Simulation summary

Cs3La2CeSe6 [C2/m, #12] / r2SCAN+rVV10 / number of 4f electrons per cerium atom in filled states: 1.2 / mean energy of the filled cerium 4f states measured from the valence band edge: -0.22 eV / number of 4p electrons per selenium atom in filled states: 4.8 / mean energy of the filled selenium 4p states measured from the valence band edge: -2.51 eV
Hf-Bi compound HfBi [P2<sub>1</sub>3, cubic] / r2SCAN / number of 5d electrons per hafnium atom in filled states: 3.2 / occupied Hf 5d band center relative to the Fermi level: -2.14 eV / number of 6s electrons per bismuth atom in filled states: 1.6 / occupied Bi 6s band center relative to the Fermi level: -11.65 eV / number of 6p electrons per bismuth atom in filled states: 3.4 / occupied Bi 6p band center relative to the Fermi level: -3.49 eV